Computed values

1. scandium-doped wurtzite AlN (16.7% of cation sites), film orientation (0001), -1% biaxial strain, Al₄₀Sc₈N₄₈ simulation cell, one quasi-random structure: r²SCAN (remark: not checked against measurements) √(C_33^D/ρ) 10.11 km s⁻¹
2. scandium-doped wurtzite GaN (50% of cation sites), film orientation (0001), -2% biaxial strain, Ga₂₄Sc₂₄N₄₈ simulation cell, one quasi-random structure: r2SCAN+rVV10 (remark: not checked against measurements) √(C_33^D/ρ) 6.97 km s⁻¹